DFT results

Q: What does r2SCAN give for Ca2Zn5Ge in Cmcm?
A: The net magnetic moment μ is 0.00 Bohr magnetons per atom.

Q: What does r2SCAN+rVV10 give for rhombohedral ZIS in R3m?
A: The net magnetic moment μ is 0.00 Bohr magnetons per atom.